Crystal; Case; Method; Remark; Hf 6s AO contribution to the ionized MO (vertical ionization) [%]; Hf 5d AO contribution to the ionized MO (vertical ionization) [%]; r_rms (ionized orbital, vertical ionization) [angstrom]
gaseous Hf(OMe)2; name: dimethoxohafnium; ωB97M-V//ωB97X-D3(BJ); -; 69; 25; 1.9
gaseous HfCp(OMe); name: (cyclopentadienyl)(methoxo)hafnium; ωB97M-V//ωB97X-D3(BJ); spin-contaminated; 54; 41; 1.9